{"formula": "the gas-phase dissociation CH2Cl⁻ → CH2 + Cl⁻", "xc": "ωB97M-V//ωB97X-D3(BJ)", "remark": "not checked against measurements", "ΔE_diss(0 K) [eV]": 1.18}